Al1 N2 Ti4 (Cmcm, orthorhombic), (001)-oriented surface by r2SCAN meta-GGA → γ_surf 2.1 J/m2